DFT results

formula	space group	system	theory	remark	result	lab value
Cd4SSe3	Pm, no. 6	neutral Se-on-Cd antisite defect (SeCd) (site 5 of 8), 32-atom cell	mBEEF	-	theoretical widest gap near the Fermi level 1.067 eV; theoretical gap between filled and empty levels 1.067 eV	-
MgCdZnSe3	Imm2, no. 44	-	DSH	-	theoretical widest gap near the Fermi level 3.019 eV; theoretical gap between filled and empty levels 3.019 eV	-
rubidium lithium molybdate (RbLiMoO4)	Cc, no. 9	Cd on the Li site (CdLi), 1 in 4	GW (G₀W₀@r2SCAN)	-	theoretical widest gap near the Fermi level 3.407 eV; theoretical gap between filled and empty levels 1.981 eV	-
silicon (Si)	P21/m, no. 11	-	HISS	-	theoretical widest gap near the Fermi level 1.669 eV; theoretical gap between filled and empty levels 1.669 eV	Si (Fd-3m): band gap = 1.09 eV (300 K, thermal gap)
AuGaS2	R-3m, no. 166	N on the S site (NS), 1 in 14	HSE	-	theoretical widest gap near the Fermi level 1.526 eV; theoretical gap between filled and empty levels 0.000 eV	-
Ba2SrNBi	P2/m, no. 10	Sn on the Bi site (SnBi), 1 in 6	PBE0	doubtful	theoretical widest gap near the Fermi level 0.397 eV; theoretical gap between filled and empty levels 0.397 eV	-
HgZn2S3	Pmm2, no. 25	-	HSE	-	theoretical widest gap near the Fermi level 1.915 eV; theoretical gap between filled and empty levels 1.915 eV	-
BeAg2SnSe4	I-4, no. 82	-	evGW0@r2SCAN	-	theoretical widest gap near the Fermi level 1.277 eV; theoretical gap between filled and empty levels 1.277 eV	-
barium metatantalate (BaTa2O6)	P4/mmm, no. 123	neutral vacancy on the O sublattice (VO) (4-fold site), 36-atom cell	r²SCAN	doubtful: the moment doesn't fit the electron count, so bands are partly filled on this k-mesh	theoretical widest gap near the Fermi level 1.806 eV; theoretical gap between filled and empty levels 0.000 eV	undoped BaTa2O6 (orthorhombic): band gap = 4.1 eV
Ge7SSe2Te4	Cm, no. 8	neutral vacancy on the Se sublattice (VSe) (6-fold site), 42-atom cell	LDA	-	theoretical widest gap near the Fermi level 0.300 eV; theoretical gap between filled and empty levels 0.080 eV	-
scandium aluminate perovskite	Pnma, no. 62	-	vdW-DF2	-	theoretical widest gap near the Fermi level 4.635 eV; theoretical gap between filled and empty levels 4.635 eV	-
Ca2BiSbO6	R-3, no. 148	As on the Sb site (AsSb), 1 in 4	HSE	-	theoretical widest gap near the Fermi level 3.282 eV; theoretical gap between filled and empty levels 3.282 eV	-
InGa6P5As2	R3m, no. 160	neutral vacancy on the Ga sublattice (VGa) (site 1 of 6), 42-atom cell	BEEF-vdW	doubtful: the moment doesn't fit the electron count, so bands are partly filled on this k-mesh	theoretical widest gap near the Fermi level 0.350 eV; theoretical gap between filled and empty levels 0.000 eV	-
two-layer pseudowollastonite (calcium metasilicate)	C2/c, no. 15	Bi on the Si site (BiSi) (site 1 of 2), 1 in 6	HISS	doubtful	theoretical widest gap near the Fermi level 3.141 eV	-
Cs2LiCoC6N6	Fm-3m, no. 225	-	HSE	-	theoretical widest gap near the Fermi level 6.752 eV; theoretical gap between filled and empty levels 6.752 eV	-
WMoO4	P-6m2	neutral O vacancy (next to 3 Mo), under +2% of biaxial strain in the (0001) plane, 24-atom cell	HSEsol	-	theoretical widest gap near the Fermi level 0.311 eV; theoretical gap between filled and empty levels 0.311 eV	-